[rev-vdW-DF2//r2SCAN+rVV10] C2H6 on the 2×1 reconstructed Si(100) surface terminated by one Cl per dimer atom, non-dissociative adsorption, θ = 0.85 nm⁻² (remark: not checked against measurements): adsorption energy (negative if bound) = -0.15 eV
[HSE06-D3//r2SCAN+rVV10] SiMe3Cl adsorbed on Ge(100)-(2×1), with one H on each dimer atom, non-dissociative adsorption, θ = 0.78 nm⁻² (remark: not checked against measurements): adsorption energy (negative if bound) = -0.47 eV
[RPA@PBEsol//r2SCAN+rVV10] TiCl4 on fluorinated bixbyite In2O3(111) (3.4 bridging F/nm²), non-dissociative adsorption, θ = 0.56 nm⁻² (remark: not checked against measurements; a bond of the surface opens): adsorption energy (negative if bound) = -1.86 eV
[optB88-vdW//rev-vdW-DF2] SiBr3N(CH3)2 adsorbed on Si-terminated C54-TiSi2(111) (remark: the same calculation in rev-vdW-DF2 missed its lab check): adsorption energy (negative if bound) = -0.86 eV, formation energy (against CH4(g), NH3(g), SiH4(g), HBr(g) and H2(g)) = -1.94 eV
[optB88-vdW//rev-vdW-DF2] SiH(CH3)3 adsorbed on Ir(111) (remark: the same calculation in rev-vdW-DF2 missed its lab check): adsorption energy (negative if bound) = -0.55 eV, formation energy (against CH4(g), SiH4(g) and H2(g)) = 0.13 eV
[ωB97M-V//r2SCAN+rVV10] AlMe3 adsorbed on bare α-quartz SiO2(0001), closed by siloxane bridges, non-dissociative adsorption, θ = 0.70 nm⁻² (remark: not checked against measurements; counts from the monomer, though the vapour can be largely dimers): adsorption energy (negative if bound) = -0.61 eV
[RPBE//rev-vdW-DF2] SiCl3F adsorbate on the Ni/Si-terminated NiSi(111) facet (remark: the same calculation in rev-vdW-DF2 missed its lab check): adsorption energy (negative if bound) = 0.22 eV, formation energy (against HF(g), SiH4(g), HCl(g) and H2(g)) = -2.99 eV
[RPBE-D3//r2SCAN+rVV10] NiCp2 adsorbed on a free monolayer of MoS2, non-dissociative adsorption, θ = 0.72 nm⁻² (remark: not checked against measurements): adsorption energy (negative if bound) = -0.53 eV
[RPBE//rev-vdW-DF2] adsorbed MoCl3 on Si-terminated tetragonal MoSi2(112) (remark: the same calculation in rev-vdW-DF2 missed its lab check; some starts fell apart, so it may be short-lived): adsorption energy (negative if bound) = -3.46 eV, formation energy (against Mo(s), HCl(g) and H2(g)) = -2.89 eV
[rev-vdW-DF2] Ru(dmpd)2 adsorbed on Ru(10-11), dmpd: 2,4-dimethylpentadienyl (remark: this method missed its lab check): adsorption energy (negative if bound) = -1.29 eV, formation energy (against Ru(s), CH4(g) and H2(g)) = 12.75 eV
[r2SCAN+rVV10//rev-vdW-DF2] HI adsorbate on the Co/Si-terminated CoSi2(110) facet (remark: the same calculation in rev-vdW-DF2 missed its lab check; some starts fell apart, so it may be short-lived): adsorption energy (negative if bound) = -0.58 eV
[vdW-DF2] HBr on clean W(110), non-dissociative adsorption, θ = 0.88 nm⁻² (remark: the same calculation in r2SCAN+rVV10 missed its lab check; at best metastable, as a reacted form is lower in r2SCAN+rVV10): adsorption energy (negative if bound) = -0.22 eV
[HSE06-D3//r2SCAN+rVV10] SiH4 on rutile TiO2(110) with a fluorinated surface of 5.2 terminal and 5.2 bridging F per nm², non-dissociative adsorption, θ = 0.87 nm⁻² (remark: not checked against measurements; depends on the slab's thickness; the surface is metastable, as it has a lower form; at best metastable, as a reacted form is lower in r2SCAN+rVV10): adsorption energy (negative if bound) = -0.26 eV
[RPBE-D3//r2SCAN+rVV10] Mo(NtBu)2(NMe2)2 adsorbed on hydroxylated monoclinic ZrO2(-111), with 4.5 bridging OH per nm², coverage 0.56 per nm², intact (remark: not checked against measurements; a bond of the surface opens): adsorption energy (negative if bound) = -1.85 eV
[optB88-vdW//rev-vdW-DF2] SiH4 adsorbate on Mo5Si3(110), Si-terminated (remark: the same calculation in rev-vdW-DF2 missed its lab check; some starts fell apart, so it may be short-lived): adsorption energy (negative if bound) = -1.00 eV
[rev-vdW-DF2] CO adsorbed on Mo(110) precovered with 11.4 O per nm², 1.75 nm² cell (remark: this method missed its lab check on clean surfaces; the layer rearranges into a higher form than its reference, and a lower one may exist; the layer has a lower arrangement that the search missed): adsorption energy (negative if bound) = -1.31 eV
[RPBE//rev-vdW-DF2] H2 adsorbed on Hf/N-terminated HfN(100) (remark: the same calculation in rev-vdW-DF2 missed its lab check; the program warned about an electronic state): adsorption energy (negative if bound) = 0.05 eV
[rev-vdW-DF2//r2SCAN+rVV10] BMe3 adsorbed on hydroxylated monoclinic HfO2(-111), with 2.3 terminal OH and 2.3 bridging OH per nm², non-dissociative adsorption, θ = 0.76 nm⁻² (remark: not checked against measurements): adsorption energy (negative if bound) = -0.76 eV
[HSE06-D3//r2SCAN+rVV10] N2H4 adsorbed on the hydroxylated α-Al2O3 (0001) surface (15.3 bridging OH nm⁻²), non-dissociative adsorption, θ = 0.73 nm⁻² (remark: not checked against measurements): adsorption energy (negative if bound) = -0.68 eV
[RPBE-D3//r2SCAN+rVV10] H2S on GaN(0001) with 75% of top Ga sites capped by OH and 25% by H2O, non-dissociative adsorption, θ = 0.95 nm⁻² (remark: not checked against measurements; the slab has an unscreened polarization field; the surface is metastable, as it has a lower form): adsorption energy (negative if bound) = -0.36 eV
[HSE06-D3//r2SCAN+rVV10] OH at the clean hexagonal La2O3(0001) surface, non-dissociative adsorption, θ = 0.83 nm⁻² (remark: not checked against measurements): adsorption energy (negative if bound) = -1.38 eV
[ωB97M-V//r2SCAN+rVV10] atomic O adsorbed on hydroxylated wurtzite ZnO(0001), with 5.6 bridging OH per nm², adsorbate density 0.92 nm^-2 (remark: not checked against measurements; the slab has an unscreened polarization field; a bond of the surface opens): adsorption energy (negative if bound) = -2.22 eV, adsorption energy (against half a free O2 molecule) = 0.46 eV
[RPBE-D3//r2SCAN+rVV10] atomic H adsorbed on GaAs(100)-(2×2), ending in As dimers with one H each, adsorbate density 0.78 nm^-2 (remark: not checked against measurements; at best metastable, as a reacted form is lower in r2SCAN+rVV10; a bond of the surface opens): adsorption energy (negative if bound) = -1.52 eV, adsorption energy (against half a free H2 molecule) = 0.77 eV
[RPBE//rev-vdW-DF2] SiCl2 adsorbed on the Cu(111) surface (remark: the same calculation in rev-vdW-DF2 missed its lab check): adsorption energy (negative if bound) = -1.19 eV, formation energy (against HCl(g), SiH4(g) and H2(g)) = -1.27 eV
[RPBE//rev-vdW-DF2] adsorbed Al(CH3)3 on an Al3Sc(111) surface terminated by aluminum and scandium and already carrying 2.5 acetylacetonate ligands per square nanometer, 2.03 nm² cell, acac: acetylacetonate (remark: the same calculation in rev-vdW-DF2 missed its lab check on clean surfaces; the layer rearranges into a higher form than its reference, and a lower one may exist): adsorption energy (negative if bound) = 0.35 eV
[RPA@PBEsol//r2SCAN+rVV10] atomic F/TiN(100), clean surface, adsorbate density 0.86 nm^-2 (remark: not checked against measurements): adsorption energy (negative if bound) = -4.77 eV
[rev-vdW-DF2] iPrOH adsorbed on θ-TaN(0001), with a full layer of NH in the places of the next N, coverage 1.12 per nm², intact (remark: not checked against measurements; an idealized termination): adsorption energy (negative if bound) = -0.42 eV
[RPBE] AsH3 adsorbed on a bare RuAl(110) slab, non-dissociative adsorption, θ = 1.00 nm⁻² (remark: the same calculation in r2SCAN+rVV10 missed its lab check; at best metastable, as a reacted form is lower in r2SCAN+rVV10): adsorption energy (negative if bound) = -0.87 eV
[r2SCAN+rVV10//rev-vdW-DF2] MoCl3 adsorbate on Mo3Si(110), Si-terminated (remark: the same calculation in rev-vdW-DF2 missed its lab check): adsorption energy (negative if bound) = -3.88 eV, formation energy (against Mo(s), HCl(g) and H2(g)) = -3.19 eV
[r2SCAN+rVV10 in VASP] SiH4 adsorbed on a bare GaP(110) slab, non-dissociative adsorption, θ = 0.80 nm⁻² (remark: this method missed its lab check): adsorption energy (negative if bound) = -0.39 eV
[rev-vdW-DF2//r2SCAN+rVV10] HCOOH on amorphous InGaZnO4 with 6.9 OH/nm², non-dissociative adsorption, θ = 0.86 nm⁻² (remark: not checked against measurements; one small patch, and a learned potential made the glass; the surface is metastable, as it has a lower form): adsorption energy (negative if bound) = -1.02 eV
[ωB97M-V//r2SCAN+rVV10] Hf(NEtMe)4 adsorbed on amorphous Si3N4 with 4.3 NH2 and 4.3 NH per nm², non-dissociative adsorption, θ = 0.43 nm⁻² (remark: not checked against measurements; partly dissociated, with a bond stretched by over 18%; one small patch, and a learned potential made the glass; the surface is metastable, as it has a lower form; a bond of the surface opens): adsorption energy (negative if bound) = -1.51 eV